When the Cu3 Ga2 Pd4 (10-10) surface (space group P-3m1) (t_film = 7.2 Å) is calculated with hybrid DFT (HSE06) (remark: doubtful: it includes the strain energy of another functional's geometry), the E_surf is 1.6 J m-2.

We ran BLYP on Fe1 Ni4 Pd6 Ru1 (space group C2/m) and found that its net magnetization is 0.8 Bohr magnetons per atom.

When a neutral vacancy on the Ga sublattice in Al2 Ga1 Ru3 (space group Cmmm) (24-site supercell, all Δμ = 0 relative to the elemental phases) is calculated with r2SCAN+SOC, the defect formation enthalpy ΔHf is 3.8 eV.

We ran r2SCAN+SOC on the Pt2 Sn1 Y2 (100) surface (space group P4/mbm) (t_film = 11.4 Å) (remark: doubtful) and found that its near-Fermi-level density of states (DOS, window half-width ≈ 0.2 eV) is 0.455 states/eV per atom.

When Au3 Ge2 Sn2 (space group C2/m) is calculated with MGGAC, the near-Fermi-level density of states (DOS, window half-width ≈ 0.2 eV) is 0.316 states/eV per atom.

We ran DFT (r2SCAN) on the Ge1 O4 Zr1 (010) surface (space group P2_1/c) (t_film = 4.7 Å) and found that its EA is 4.3 eV.

We ran DFT (r2SCAN) on a substitutional N impurity at the O site (site 4 of 5) in Mg1 O5 Zn4 (space group R3m) (doped with 20% nitrogen) and found that its a-axis lattice constant is 3.207 Å, its c-axis lattice parameter is 40.09 Å, its average bond length at the dopant site (4 nearest neighbors) is 2.005 Å and its per-atom volume change ΔV/V0 is 0.455 %.

When Sc2BiSbTe6 (space group P1) is calculated with HSE06+D3(BJ), the theoretical largest energy gap near the Fermi level is 1.207 eV and the theoretical energy separation between the highest filled and lowest empty states is 1.207 eV.

When In1 Nb1 Rh2 V1 (space group I4mm) is calculated with HISS, the ΔH_mix relative to V2Rh2In (I4/mmm) and Nb2Rh2In (I4/mmm) is 8.674 meV per atom.

We ran DFT (r2SCAN) on a neutral vacancy on the Cu sublattice in Al1 Cu1 Ga4 (space group I4/mcm) (supercell size: 24 atoms) and found that its near-Fermi-level density of states (DOS, window half-width ≈ 0.4 eV) is 0.304 states/eV per atom.

We ran DFT (r2SCAN) on a substitutional S impurity at the N site (3-fold site) in a sheet of N3 W2 (1 out of 21) and found that its a-axis lattice constant is 2.901 Å, its z_max − z_min of the atomic positions is 5.721 Å, its average bond length at the dopant site (3 nearest neighbors) is 2.414 Å and its relative change in area per atom is 0.442 %.

When a neutral Se vacancy (site 2 of 2) in Sc5Se4S (space group Immm) (30-atom cell, from the pure elements) is calculated with MS-PBEl (remark: doubtful: it includes the strain energy of another functional's geometry), the defect formation enthalpy ΔHf is 3.4 eV.